DFT results

| Formula | Space group | System | Functional | Result | observed |
|---|---|---|---|---|---|
| La2AlVO6 | C2/m, monoclinic | - | HSE06 | calculated least direct gap 2.84 eV; density 6.56 g/cm³; energy above competing phases 10 meV/atom | - |
| Li4Mg2Mn2Sc3AlO12 | P2, monoclinic | - | r²SCAN+U | largest atomic moment 4.19 μB; magnetisation 0.00 T; lead of parallel spins over the best other order -1 meV per magnetic atom | - |
| MgAl2O4 spinel | - | - | r2SCAN | density 3.59 g/cm³; cohesive energy 6.15 eV/atom | density 3.55 g/cm³ (spinel, given as specific gravity), cohesive energy 6.101 eV per atom |
| GaAl2CrVSiO12 | P-1, triclinic | - | r2SCAN | bulk modulus 109 GPa | - |
| CsIrO3 | P63/mmc, hexagonal | - | r2SCAN | volume 18.2 Å³/atom | - |
| Al3SbTe3 (110) | Cm, monoclinic | - | r²SCAN+rVV10 | surface energy 0.49 J/m2 | - |
| Zr3Ir2Au4 | C2/m, monoclinic | - | r2SCAN | net magnetic moment 0.00 μB/atom | - |
| Mg15BeO16 (111) | Cm, monoclinic | - | r2SCAN | surface energy 1.07 J/m2 | - |
| TiO(NO3)2 | P31, trigonal | - | r²SCAN+U+rVV10 | net magnetic moment 0.00 μB/atom | - |
| Fe4GaSb | P3m1, trigonal | - | r2SCAN | net magnetic moment 1.61 μB/atom | - |
| LiNdTi2O6 | Pmc21, orthorhombic | - | r2SCAN | formation energy -3.35 eV/atom | - |
| NiAg27In4 | Pm-3m | - | r2SCAN | calculated band gap 0.00 eV | - |
| PdRhSe2S2 | Pca21, orthorhombic | - | r2SCAN | net magnetic moment 0.00 μB/atom | - |
| Fe14Ni5Ge10 | Amm2 | (010) surface, slab: large | r2SCAN | adsorption energy of H by r2SCAN -0.60 eV; adsorption energy of S by r2SCAN -1.70 eV; adsorption energy of H less that of S by r2SCAN 1.11 eV | - |
| PdPtF8 | C2, monoclinic | - | HSE06 | calculated least direct gap 2.58 eV | - |
| VNi | Pmm2, orthorhombic | - | r2SCAN | density 7.65 g/cm³; energy above competing phases 91 meV/atom; cohesive energy 4.78 eV/atom; states at Fermi level 0.81 per eV per atom | - |